DFT results

r2SCAN meta-GGA run on NiPt₄Sb₄ [#194] finished: average volume per atom = 19.3 A^3/atom
r2SCAN+rVV10 run on MgZnBe2Se4 [I-4] finished: mass density = 4.32 g/cc, formation energy ΔEcp relative to the most competing phases = 37 meV/atom, E_coh per atom = 3.77 eV/atom
r2SCAN+rVV10 run on Ag2MgSiTe4 [I-4] finished: total magnetic moment per atom = 0.00 μB per atom
r2SCAN+rVV10 run on BiIn2O2F5 [Cmc21] finished: bulk modulus B = 117 GPa
r2SCAN meta-GGA run on CaZr₂N₃ [#164] finished: bulk modulus B = 200 GPa
r2SCAN meta-GGA run on (213̄0)-oriented ScNbCoAl₃ surface [#186] finished: electron work function = 3.98 eV
r2SCAN+rVV10 run on SrNi₂ [#164] finished: average volume per atom = 21.6 A^3/atom
r2SCAN meta-GGA run on Ir6ZnAl5 [P4/mmm] finished: average volume per atom = 13.4 A^3/atom
r2SCAN+rVV10 run on W₃Mo₂O₁₅ [#9] finished: total magnetic moment per atom = 0.00 μB per atom
r2SCAN meta-GGA run on (011̄1)-oriented tungsten triboride surface [#164] finished: surface energy per unit area = 3.34 J m-2
DFT (PBEsol) run on TiTa₃Si₂ [#65] finished: average volume per atom = 15.7 A^3/atom
r2SCAN meta-GGA run on Sr₇Bi₂Sn₂₃O₃₂ [#1] finished: average volume per atom = 18.8 A^3/atom
DFT (PBEsol) run on Nb₃WIr₂Pt₆ [#25] finished: formation energy per atom = -0.61 eV/atom
r2SCAN meta-GGA run on Ca₃Co₂O₆ [#167] finished: formation energy per atom = -2.37 eV/atom
r2SCAN+rVV10 run on Li₄AgI₅ [#82] finished: bulk modulus B = 19 GPa
r2SCAN meta-GGA run on LiMg₂Cu₃ [#194] finished: bulk modulus B = 76 GPa
r2SCAN meta-GGA run on Fe₃Ni₄Zn [#123] finished: formation energy per atom = -0.11 eV/atom
r2SCAN meta-GGA run on MnGaO3 [C2/m] finished: total magnetic moment per atom = 0.00 μB per atom
r2SCAN meta-GGA run on Ti₄Mo₅Al₂₃ [#123], point defect V_Mo⁰, under molybdenum-rich conditions finished: E_f = -0.03 eV
r2SCAN+U run on Ba₈Cu₄(BO₄)(AsO₄)₆(ClO₄) [#6] finished: max. atomic moment = 0.70 μ_B, magnetic polarization J = 0.00 T, FM stabilisation energy against the most favourable competing order = -20.3 meV per magnetic atom
r2SCAN+U run on Na₂V(PO₄)₂ [#147] finished: modulus of rigidity (G) = 35 GPa, Young modulus = 89 GPa
r2SCAN+U run on columbite-type nickel(II) metavanadate [#60] (remark: the magnetic order is undecided) finished: total magnetic moment per atom = 0.22 μB per atom
r2SCAN meta-GGA run on WPt₃ [#8] finished: bulk modulus B = 302 GPa
r2SCAN meta-GGA run on CaMgGaTaO₆ [#7] finished: mass density = 6.30 g/cc, formation energy ΔEcp relative to the most competing phases = 81 meV/atom, E_coh per atom = 6.05 eV/atom